Calculated properties

[r2SCAN+rVV10] SrAg2SnSe2S2(20-1) slab in C2, outermost layer a half layer of Sr, subsurface S: outward relaxation of surface Sr atoms relative to the slab center = -0.62 angstrom
[r2SCAN] TmNi4Cd(100) slab in F-43m, outermost layer a half layer of Tm, subsurface 2 Ni: outward relaxation of surface Tm atoms relative to the slab center = -0.26 angstrom
[r2SCAN+rVV10] Cu2HgSnSe4(110) slab in Pmn21, outermost layer Se, subsurface Hg: outward relaxation of surface Se atoms relative to the slab center = -0.06 angstrom
[r2SCAN+rVV10] B1 SrS(110) slab, outermost layer SrS, subsurface SrS: outward relaxation of surface Sr atoms relative to the slab center = -0.15 angstrom, outward relaxation of surface S atoms relative to the slab center = -0.04 angstrom